Calculated properties

clean (100) surface of TiN, C atom (bonded to 3 F and C; one of 2 alike) of intact adsorbed hexafluoroacetylacetone (enol), θ = 0.86 nm⁻²; PBEsol ΔSCF on r²SCAN+rVV10 geometries (remark: not checked against measurements; at best metastable, as a reacted form is lower); core-level C 1s binding-energy shift (relative to C bonded to 3 F and C in gaseous Hhfac, 1.34, 1.34, 1.34 and 1.52 Å from its heavy neighbours, after adding the adsorbate-free surface's work function) -4.14 eV
antiparallel bilayer of ZrS2 on H-MoTe2 in AbA CbA stacking, stacking listed bottom to top, anions in uppercase, layers strained to a common in-plane lattice constant; rev-vdW-DF2 (remark: not checked against measurements; rough, as the gap is nearly or fully closed; sensitive to the choice of valence shells); total energy referenced to the AbA BaC-stacked structure -22.11 meV per unit cell; vertical separation between the closest atomic planes of neighboring layers 3.086 Å
saddle point for the gas-phase SiCl<sub>4</sub> + CH<sub>3</sub>CH(CH<sub>3</sub>)OH → SiCl<sub>3</sub>OCH(CH<sub>3</sub>)<sub>2</sub> + HCl protonolysis reaction, via the spin-singlet route; ωB97X-D3(BJ); imaginary frequency magnitude 263 cm^-1; net Hirshfeld charge on the first reactant moiety -0.26 e
F out-diffusion at the Rh(111) surface, 1.8 F atoms/nm², from its most stable site 2.15 to 4.3 Å deep to that on the surface; RPBE + harmonic transition-state theory on rescaled rev-vdW-DF2 geometries and vibrations (remark: not checked against measurements; metastable, as a structure with a displaced host atom lies lower; a lower minimum on the inner side makes the barrier from there higher; the saddle leads to a state with a displaced host atom); common logarithm of the first-order rate constant (s⁻¹) at 200 °C -2.2; common logarithm of the first-order rate constant (s⁻¹) at 300 °C 0.4; common logarithm of the first-order rate constant (s⁻¹) at 400 °C 2.3